{"formula": "Ba3CrSn2O9", "sg": "C2/m, No. 12", "case": "recoil-free γ-ray resonance absorption by tin-119", "xc": "r2SCAN meta-GGA", "isomer shift against CaSnO3 or SnO2 (Sn) [mm/s]": 0.07, "quadrupole splitting (Sn) [mm/s]": 0.19, "field gradient Vzz (Sn) [×10²¹ V/m²]": -2.26, "field gradient's asymmetry (Sn)": 0.13}